Calculated properties

1. PdCuZn2 in Pmmn, No. 59: DFT-r2SCAN lightness in the CIE L*a*b* color space 86, a* value 3, CIELAB yellow-blue coordinate b* 17, C* 17
2. Ag2FeGeS4 in I-42m, No. 121: DFT-r2SCAN electron band mass 3.90 m0
3. Zr2Bi in I4/mmm, No. 139: DFT-r2SCAN N(E_F) including spin-orbit coupling 0.62 per eV per atom
4. LaCuAu3 in Cmcm: DFT-r2SCAN lightness in the CIE L*a*b* color space 78, a* value 0.00, CIELAB yellow-blue coordinate b* 9, C* 9